First-principles data

DFT-PBE predicts that MnCoAlSi (F-43m) has a mean Fermi velocity of 3.163 10⁵ m/s, a shear modulus (Hill average) of 118.0 GPa, a Young's modulus (Hill average) of 298.4 GPa, an elastic constant C11 of 351.1 GPa, an elastic constant C12 of 141.7 GPa and an elastic constant C44 of 127.7 GPa.